Calculated properties

We ran r²SCAN ΔSCF on a Ga atom (neighbours O at 1.88, 1.91, 2.06 and 2.08 Å; H at 1.60 Å; nearest metal Ga at 3.05 Å; 1.58 Å from the defect) at an O vacancy holding two H (charge 0; as two H on metals; the missing O was bonded to 3 Ga; nearest metals Ga at 1.6 Å, Ga at 2.1 Å, Ga at 2.8 Å, Ga at 2.9 Å and Zn at 3.3 Å) in a-InGaZnO₄ cooled at a rate of 3 × 10¹² K/s (remark: not checked against measurements; a learned potential made the glass; includes a lasting rearrangement of the glass) and found that its EB(Ga 2p) − ⟨EB(Ga 2p, defect-free film)⟩ is -0.03 eV.